Computed values

[r²SCAN] platinum nickel silicide PtNiSi₂ (Pmc2₁), -0.75% biaxial strain in the (001) plane: volume = 13 Å^3/atom
[GGA-PBE] chromium tin oxide Cr₃SnO (P4̄m2): crystallographic density D_x = 7.149 g/cm³, mean nearest-neighbour distance = 2.188 Å, lattice constant a = 4.063 Å, length of lattice vector c = 8.179 Å, Cr-site bond length averaged over the 2 nearest neighbours = 2.039 Å